DFT results

filled skutterudite SrRu4P12 by r²SCAN -> shortest P–P distance 2.27 Å, dNN(Ru–P) 2.37 Å, dNN(Sr–P) 3.13 Å
CaPd2Pt in R-3m by r²SCAN -> CIELAB lightness L* 82, CIELAB a* (+ red, − green) 1, CIE 1976 b* coordinate 5, CIELAB chroma C* 5